Simulation summary

Task: estimate the DFT (r2SCAN) result for double perovskite CoPb₂TeO₆ (space group C2/m).
Answer: lattice parameter a 9.716 angstrom, b 5.672 angstrom and unit cell dimension c 5.777 angstrom

Q: What does DFT-PBEsol give for AgPt₆Hf (space group P4/mmm)?
A: The lattice parameter a is 3.966 angstrom, the unit cell dimension c is 7.891 angstrom, the ρ is 19.49 g/cc, the average nearest-neighbor distance is 2.787 angstrom and the average distance from Hf to its 12 nearest neighbors is 2.789 angstrom.

Q: What does DFT (r2SCAN) give for F at the O position (next to 2 Hf and 1 Mn) in MnHfO₄ (space group P2/c) (sublattice concentration 1/16) (remark: not the ground state)?
A: The lattice parameter a is 4.773 angstrom, the b is 5.262 angstrom, the unit cell dimension c is 5.014 angstrom, the average bond length at the dopant site (3 nearest neighbors) is 2.138 angstrom and the per-atom volume change ΔV/V_0 is 2.052 %.

Task: estimate the DFT (r2SCAN) result for Sn3GeSi2 (space group I-4m2).
Answer: lattice parameter a 4.278 angstrom, unit cell dimension c 18.15 angstrom, ρ 4.847 g/cc, average nearest-neighbor distance 2.614 angstrom and average distance from Ge to its 4 nearest neighbors 2.640 angstrom